Within ωB97M-V//PBE0-D3(BJ), the gas-phase reaction BMe2(CH2SiMe3) → BMe2 + CH2SiMe3 (remark: not checked against measurements) is found to have a BDE at 298 K of 447.3 kJ/mol, a reaction free energy at 298 K and 1 bar of 387 kJ/mol, a reaction free energy at 500 K and 1 bar of 345 kJ/mol and a reaction free energy at 700 K and 1 bar of 303 kJ/mol. the gas-phase dissociative electron attachment e⁻ + Pt(PF3)2 → Pt(PF3) + PF3⁻ was studied in r2SCAN-D4//ωB97X-D3(BJ) (remark: not checked against measurements), where its thermochemical reaction threshold ΔE(0 K) equals 2.21 eV. Within rev-vdW-DF2 with HSE06 band edges, a Sr-for-Ge substitution (Sr_Ge) in alpha-germanium telluride (using elemental reference phases for the atomic chemical potentials) (remark: not checked against measurements) is found to have a defect formation energy at mid-gap of -2.49 eV and an energetically most favorable charge state, Fermi level halfway between VBM and CBM of 0.00 e. Within HSE, a Si self-interstitial (Si_i) in β-silicon nitride (#176) (charge -1, spin 1/2, about Cs symmetry, nucleus: Si with 1 N at 2.08 Å and 1 Si at 2.28 Å, part of the defect and with the most spin) (remark: the isotropic part lacks core polarization) is found to have a ²⁹Si principal hyperfine coupling constant (smallest in magnitude) of 93.4 MHz, a middle principal silicon-29 HFC value by magnitude of 101 MHz and a largest-magnitude principal value of the ²⁹Si hyperfine tensor of -147 MHz. A C atom (in C6H15O3Si; bonded to 3 H and C; one of 3 alike) of reacted Si(OEt)4 (split into C6H15O3Si (on Si) and C2H5O (on Si)) on Si(100)-p(2×2) (clean, buckled dimers) (at a coverage of 0.85/nm²) was studied in HSE06 ΔSCF on r2SCAN+rVV10 geometries (remark: not checked against measurements; other products may be lower), where its core-level C 1s binding-energy shift (relative to C bonded to 3 H and C in gaseous Si(OEt)4) equals -0.26 eV. the reaction Ni(CH2CHCH2)(Cp)* → Ni(CH2CHCH2)* + (Cp)* on Al/Ni-terminated NiAl(110) precovered with 12.8 Al per nm² (simulation cell of 0.94 nm² in the surface plane) was studied in harmonic transition-state theory on rev-vdW-DF2 (remark: this method missed its lab check on clean surfaces' barriers; the surface itself rearranges; DFT didn't follow the whole path), where its log10 of the reverse rate constant in s⁻¹ at 300 °C, per site at unit coverages equals -11.9. Within PBE0-D3(BJ)//ωB97X-D3(BJ), the electron-induced breakup of a free MnO3Cl molecule into structurally rearranged MnO3⁺, a neutral chlorine atom and 2 outgoing electrons (remark: not checked against measurements; the double hybrid and the other functionals disagree) is found to have a thermochemical reaction threshold ΔE(0 K) of 12.47 eV. Within scalar-relativistic ωB97M-V, an isolated pair of neutral F and Ar atoms (lowest electronic state found, classical scattering by the repulsive part of the potential, by centre-of-mass energy) (remark: not checked against measurements) is found to have a momentum transfer cross-section σmt at a collision energy of 100 eV of 2.17 Å², a momentum transfer cross-section σmt at a collision energy of 300 eV of 1.27 Å², a momentum transfer cross-section σmt at a collision energy of 1000 eV of 0.576 Å² and a momentum transfer cross-section σmt at a collision energy of 3000 eV of 0.228 Å².